Compound; Symmetry; Method; Result
Sr2CaReO6; P21/c; r2SCAN meta-GGA; crystal density 6.01 g/cm3
Co₂Zn; I4/mmm, #139; r2SCAN meta-GGA; "ω_p 7.01 eV; RMS Fermi velocity 5.31 ×10⁵ m/s; figure of merit ρ_0λ 7.63 ×10⁻¹⁶ Ω m²; minimum plasma frequency 6.85 eV; Drude plasma energy (maximum over directions) 7.09 eV; resistivity × MFP along the best axis 6.69 ×10⁻¹⁶ Ω m²"
PdPtSbO₆; C2/c, #15; r2SCAN meta-GGA; "5p-projected electron count per Sb site in the occupied bands 1.0; normalized first moment of the occupied Sb 5p projected density of states about the VBM -5.88 eV; 2p-projected electron count per O site in the occupied bands 4.9; normalized first moment of the occupied O 2p projected density of states about the VBM -3.97 eV"
Rh6IrPd; P4/mmm; r2SCAN meta-GGA; "perceptual lightness L* 92; colour parameter a* 0.00; CIE 1976 b* coordinate 3; chroma C* 3"